Simulation summary

At the DFT-HSE06 level, the W_Ga defect in zincblende GaAs (charge +1, spin 1, about Td symmetry, nucleus: As with 4 Ga at 2.45 to 2.46 Å, 6.18 Å from the atom with the most spin, mean of 12 alike) (remark: the isotropic part lacks core polarization; in a test radical the isotropic part was over 25% off the all-electron value) shows an A_iso(⁷⁵As) of 2.61 MHz and an axial component T of the As-75 hyperfine tensor (A∥ = a_iso + 2T) of 0.22 MHz. At the PBEsol on HSE06 geometries level, a nearest-neighbor Zn_Ga–As_N pair in wurtzite GaN (P6₃mc) (charge 0, spin 1/2, about Cs symmetry, nucleus: As with 3 Ga at 2.28 to 2.29 Å and 1 Zn at 2.37 Å, part of the defect and with the most spin) (remark: the isotropic part lacks core polarization; in a test radical the isotropic part was over 25% off the all-electron value) shows an A_iso(⁷⁵As) of 86.6 MHz and an axial component T of the As-75 hyperfine tensor (A∥ = a_iso + 2T) of 160 MHz.